{"formula": "calcium cobalt silver phosphide CaCoAgP", "sg": "P4/nmm, #129", "xc": "r2SCAN", "maximum spin moment within an atomic sphere [Bohr magnetons]": 0.60}
{"formula": "iron vanadium selenide Fe₂VSe₄", "sg": "Cm, #8", "xc": "r²SCAN+rVV10", "maximum spin moment within an atomic sphere [Bohr magnetons]": 2.99}